AlTe (space group No. 225), uniaxial [001] strain of -0.75% / vdW-DF-C09 / lowest optical phonon at the zone centre (negative if imaginary): 149.5 cm⁻¹
TiRu$_{2}$In (space group No. 225) / DFT (LDA) / lowest optical phonon at the zone centre (negative if imaginary): 162.0 cm⁻¹
CaPtGe (space group No. 44), pressure: 4.5 GPa / SevenNet-0 (machine-learned potential) / lowest optical phonon at the zone centre (negative if imaginary): 62.71 cm⁻¹
A15 Ta$_{3}$Au, +1% strain along [001], no Poisson relaxation / MACE-MPA-0 (machine-learned potential) / lowest optical phonon at the zone centre (negative if imaginary): 52.70 cm⁻¹
ZrSn$_{2}$S$_{2}$Se$_{4}$ (space group No. 156), +2.4% strain along [0001], no Poisson relaxation / MACE-MPA-0+D3(BJ) (machine-learned potential) / lowest optical phonon at the zone centre (negative if imaginary): 16.32 cm⁻¹
C49 TiSi$_{2}$ (space group No. 63) / DFT-PBEsol / lowest optical phonon at the zone centre (negative if imaginary): 196.9 cm⁻¹
K$_{2}$PbSnP$_{2}$ (space group No. 156) / DFT (LDA) / lowest optical phonon at the zone centre (negative if imaginary): 38.27 cm⁻¹
NbCo$_{4}$Al (space group No. 216), uniaxial [001] strain of -0.75% / DFT (r2SCAN) / lowest optical phonon at the zone centre (negative if imaginary): 25.05 cm⁻¹
Ti$_{2}$FeIr$_{2}$PtAl$_{2}$ (space group No. 115) / MACE-MPA-0 (machine-learned potential) / lowest optical phonon at the zone centre (negative if imaginary): 63.19 cm⁻¹
VTaNb (space group No. 107) / hybrid DFT (HSE06) / lowest optical phonon at the zone centre (negative if imaginary): 145.0 cm⁻¹
RbMgBi (space group No. 129), -1.5% isotropic strain within the (110) plane / hybrid DFT (HSE06) / lowest optical phonon at the zone centre (negative if imaginary): 52.61 cm⁻¹
In$_{4}$NPAs$_{2}$ (space group No. 160), uniaxial [1$\bar{1}$00] strain of -1% / SevenNet-0 (machine-learned potential) / lowest optical phonon at the zone centre (negative if imaginary): 23.18 cm⁻¹